- Mg3Zn5O8 in Pm, neutral H interstitial, 32-atom supercell, referenced to the pure elements: MACE-MPA-0 (machine-learned potential) ΔE_f 1.11 eV
- NbWS4 in R3m: vdW-DF density of states within about 0.4 eV of the Fermi energy 0.362 states/eV per atom
- SnSSe in Pm, 2D sheet, 1L: PBE+D3(BJ) electron affinity χ 5.27 eV
- kotulskite (PdTe) in P63/mmc: AM05 density of states within about 0.4 eV of the Fermi energy 0.513 states/eV per atom
- rock-salt ZrC in Fm-3m, (110) surface, 6.7 Å film: DFT-PBE average distance from each atom to its closest neighbor 2.186 Å, film thickness (nucleus to nucleus) 4.728 Å, shortest nearest-neighbor distance 2.177 Å
- 2H-TaS2: PBE+D3(BJ) (remark: doubtful) density of states within about 0.4 eV of the Fermi energy 0.609 states/eV per atom
- CaGa2 in P63/mmc, neutral Ga vacancy, Ga-rich limit, 24-atom supercell: PET-OMat-S (machine-learned potential) ΔE_f 1.55 eV
- Ge2P2Te in P-3m1, 2D sheet, 2-layer-thick film: DFT (LDA) electron work function 5.25 eV
- Pt5Rh3 in I4/mmm, neutral O interstitial, Pt-rich limit, 32-atom supercell: DFT-PBEsol ΔE_f 1.41 eV
- (100)-oriented MgZn2S2Se surface in I-4m2, 4.0 Å thick layer: DFT-PBE average distance from each atom to its closest neighbor 2.315 Å, film thickness (nucleus to nucleus) 3.665 Å, shortest nearest-neighbor distance 2.256 Å
- Ta3GeSi5, (001) slab, ~13 Å thick ({0001} of the parent hexagonal lattice), outermost Si replaced by Ga: DFT-PBE density of states within about 0.2 eV of the Fermi energy 0.479 states/eV per atom
- (10-10)-oriented VTaC2 surface in R-3m, 3.5 Å thick layer: DFT (LDA) density of states within about 0.2 eV of the Fermi energy 0.588 states/eV per atom
- alpha-Sn in Fd-3m, (110) surface, 7.0 Å film, hydrogen-capped: DFT-PBE nucleus-to-nucleus film thickness excluding hydrogen atoms 4.572 Å, d_min (non-H atoms only) 2.847 Å
- BaNi2As2 in C2/m: DFT-PBEsol ΔH_f -0.68 eV/atom
- CoFe in Imma, (010) surface, 7.9 Å film: DFT-PBEsol net magnetization 2.22 Bohr magnetons per atom
- (010)-oriented ZrTiSiGe surface in P21/m, 5.6 Å thick layer: DFT-PBEsol electron work function 3.91 eV
- WMoSSe3 in Cm, sheet, 1 layer: DFT-HSE06 (remark: doubtful) electron affinity χ 3.80 eV
- (100)-oriented Co3Ag surface in I4/mmm, 7.4 Å thick layer: DFT-PBE surface energy γ 1.59 J/m2
- Ni2AsI in P-6m2: DFT-PBEsol (remark: doubtful: it includes the strain energy of another functional's geometry) ΔH_f -0.06 eV/atom
- Au3AgIn in P3m1, Sn incorporated on the In sublattice, on 1 of 6 sublattice sites: DFT-PBEsol (remark: doubtful: it includes the strain energy of another functional's geometry) substitution energy E_sub 0.14 eV
- LaGa2 in P6/mmm, neutral N interstitial, 24-atom simulation cell: DFT-PBEsol density of states within about 0.4 eV of the Fermi energy 0.465 states/eV per atom
- HfZrTi2Si8 in Cm: DFT-r2SCAN density of states within about 0.4 eV of the Fermi energy 0.258 states/eV per atom, HfTiSi4–ZrTiSi4 mixing energy (Amm2 endmembers as reference) 0.345 meV per atom
- HfNbCrN3 in P3m1, neutral N vacancy (next to 3 Cr), 24-atom supercell, referenced to the pure elements: DFT-r2SCAN (remark: doubtful: it includes the strain energy of another functional's geometry) ΔE_f -0.68 eV
- Hf2SSe2Te in Pm: rev-vdW-DF2 (remark: doubtful: the gap is so narrow that the bands may be crossed or inverted) calculated minimum vertical band gap 0.267 eV
- D03 FeCo3: DFT-PBE net magnetization 1.97 Bohr magnetons per atom
- YScB4 in Pmmm: MACE-MPA-0 (machine-learned potential) atomic volume 10.9 Å³ per atom
- (100)-oriented ZrTiPt2Si2 surface in Pmn21, 5.8 Å thick layer: DFT-r2SCAN electron work function 4.48 eV
- BAlP2 in R3m, (11-20) surface, 8.8 Å film: revTPSS electron affinity χ 4.63 eV
- AlN in P-6m2, 2D sheet, 1L: rVV10 cleavage energy E_cl 0.52 J/m2
- (010)-oriented Ni2GeSi surface in P21/m, 5.1 Å thick layer: DFT-PBE electron work function 4.34 eV
- CsNaBeF4 in P63: DFT-PBEsol ΔH_f -3.03 eV/atom
- stannite Cu2ZnSnS4, P incorporated on the S sublattice, on 1 of 16 sublattice sites: PET-OMat-S (machine-learned potential) substitution energy E_sub 1.01 eV